Simulation summary

[GW (G0W0 from PBE)] HfZrGe2O8 (I-4, #82): computed band gap = 5.8 eV
[PBE+D3(BJ)] InGaTe2 (Pm, #6), two-dimensional crystal, 1 monolayer: average electron effective mass = 0.29 m_0
[DFT-LDA] LaIr2Si2 (P4/nmm) (remark: doubtful: it includes the strain energy of another functional's geometry): E_form = -1.0 eV atom⁻¹
[GGA-PBE] Mg2LiNi3In2 (P-4m2, #115): ρ_calc = 6.227 g/cc, avg. NN distance r_NN = 2.696 angstrom, cell length a = 4.427 angstrom, cell length c = 6.276 angstrom, average distance d_avg from Ni to the 8 nearest atoms = 2.705 angstrom, average distance d_avg from Li to the 8 nearest atoms = 2.739 angstrom